Calculated properties

[GGA-PBEsol] CdBr2, nanosheet, in-plane strain: +0.75%, biaxial: electron affinity = 3.91 eV
[DFT-LDA] PbSn3O4, nanosheet, uniaxial strain εxx = -1.2%, x ∥ shortest lattice vector (remark: doubtful): electron affinity = 2.44 eV
[r²SCAN] ordered Sn0.5Si0.5SSe, nanosheet (remark: doubtful): electron affinity = 5.73 eV
[PBE+D3(BJ)] Bi2Sb4Se6Te3, nanosheet, in-plane strain: +1.2%, biaxial: electron affinity = 4.97 eV
[r²SCAN] ordered W0.5Mo0.5Se2, nanosheet, in-plane strain: +1%, biaxial: electron affinity = 4.04 eV
[SCAN] InGaSeTe, sheet (remark: doubtful): electron affinity = 4.37 eV
[r²SCAN] SnSSe, nanosheet: electron affinity = 5.30 eV
[HSE06@PBE] SnZnS2, nanosheet (remark: doubtful): electron affinity = 4.09 eV
[optB88-vdW] ordered In0.5AlGa0.5Se3, nanosheet, in-plane strain: +2.4%, biaxial (remark: doubtful): electron affinity = 5.52 eV
[r²SCAN] WS2, nanosheet: electron affinity = 4.03 eV
[PBE+U] WCrO6, nanosheet (remark: doubtful): electron affinity = 7.93 eV
[DFT-LDA] SnSb2Te4, nanosheet: electron affinity = 4.26 eV
[DFT-LDA] BiSbS3, nanosheet (remark: doubtful): electron affinity = 5.26 eV
[GGA-PBEsol] GaTe, nanosheet, +1% in-plane uniaxial strain perpendicular to the shortest lattice vector: electron affinity = 3.86 eV
[rSCAN] MoO2Br2, nanosheet, in-plane strain: +0.5%, biaxial: electron affinity = 5.72 eV
[r²SCAN] CdS, nanosheet: electron affinity = 4.23 eV
[revTPSS] Hf3SSe5, nanosheet: electron affinity = 5.02 eV
[DFT-LDA] HfSnS4, nanosheet, uniaxial strain of +4.5% parallel to the shortest primitive vector, no Poisson relaxation: electron affinity = 6.46 eV
[HSE06@PBE] W2SSe3, sheet, +3% uniaxial strain in its plane, at right angles to a shortest lattice vector (remark: doubtful): electron affinity = 3.39 eV
[GGA-PBE] CdTeMoO6, nanosheet: electron affinity = 4.62 eV
[HSE] MoSeTe, nanosheet (remark: doubtful: the step to a band edge, which was taken from another method's bands, may not hold here): electron affinity = 3.94 eV
[r²SCAN] ZrSn3S8, nanosheet: electron affinity = 5.84 eV
[PBE0@PBE] GeSb2SeTe3, sheet (remark: doubtful): electron affinity = 4.58 eV
[GGA-PBEsol] ZrTi2SnS8, nanosheet: electron affinity = 5.84 eV
[GGA-PBEsol] Ge2SSe, sheet: electron affinity = 3.36 eV
[WC] AuBr, nanosheet, +3% in-plane uniaxial strain perpendicular to the shortest lattice vector: electron affinity = 3.24 eV
[HSE] VSeTe, nanosheet (remark: doubtful): electron affinity = 5.29 eV
[GGA-PBEsol] ZrSnS4, nanosheet: electron affinity = 6.29 eV
[r2SCAN+SOC] Sn2SbPCl2, nanosheet, in the Sn2AsPCl2 lattice (remark: doubtful): electron affinity = 3.85 eV
[HSE06@PBE] Bi2Te2Se, sheet (remark: doubtful): electron affinity = 4.21 eV
[rev-vdW-DF2] PbS, nanosheet: electron affinity = 2.82 eV
[GGA-PBE] VReS4, nanosheet: electron affinity = 4.49 eV